Computed values

Compound & Symmetry & Theory & Theoretical least direct gap [eV] \\
\hline
ordered TlI0.5Br0.5 & P4/mmm & HSE06 & 2.47 \\